The (60-1) facet of Li3B13N14 (Pm, #6) was studied in r2SCAN+rVV10 (remark: may be polar), where its surface energy per unit area equals 0.27 J m⁻².
La4W6O23Te (P1, #1) was studied in HSE06 hybrid DFT, where its formation energy from the elements equals -2.56 eV/atom.
Within r2SCANh, In2SnTe (I-42d) is found to have a calculated Eg of 0.45 eV.
Ti3Sn2B4 (P-3m1, #164) was studied in DFT (PBEsol), where its volume equals 12.5 A^3/atom.
The (221) surface of CaPb3 (Pm-3m) was studied in r2SCAN meta-GGA, where its workfunction equals 3.52 eV.
The (10-10) facet of wurtzite cadmium(II) sulfide (atoms: as cut) was studied in HSE06, as a correction to r2SCAN+rVV10, where its E_vac − E_VBM (HSE06) equals 5.78 eV and its electron affinity χ calculated with HSE06 equals 3.55 eV. Measurements on CdS (P63mc) find an ionisation energy of 7.21 eV and an electron affinity of 4.5 eV.
A Cu interstitial defect in Ba2GaTaO6 (Fm-3m, #225) was studied in the study of a defect (r2SCAN, against HSE06's band edges), where its ΔEf of the defect at midgap under optimal growth conditions for its formation equals 4.67 eV and its formation energy of interstitial Cu at mid-gap, referenced to elemental Cu equals 4.67 eV.
Within r2SCAN meta-GGA, CsYIr4Si4 (P4/mmm, #123) is found to have a compression modulus of 78 GPa.